Computed values

| Formula | Space group | System | Functional | Result |
|---|---|---|---|---|
| Al₃Ag₅ | - | slab model of the (100) surface, about 9 Å thick ({103} on the underlying tetragonal axes), with Au for the outermost Ag | HSE06 hybrid DFT | density of states within about 0.2 eV of the Fermi level 0.245 states/eV per atom |
| tetragonal Sn₆Ni₄Ca (001) | I4̄2m, No. 121 | 4.7 Å film | GAM | density of states within about 0.2 eV of the Fermi level 0.677 states/eV per atom |
| tetragonal Pd₂Pt₃Co₅ | P4/mmm, No. 123 | Fe_Co defect (next to 4 Co and 8 Pt), 10% Fe | DFT (PBEsol) | lattice constant a 2.649 Å; lattice constant c 18.39 Å; mean distance from the doped site to its 12 nearest neighbours 2.646 Å; change in volume per atom 0.478 % |
| monoclinic AlScLa₂O₆ | P2₁/c, No. 14 | - | HSE06 hybrid DFT | theoretical widest gap near the Fermi level 5.911 eV; theoretical gap between filled and empty levels 5.911 eV |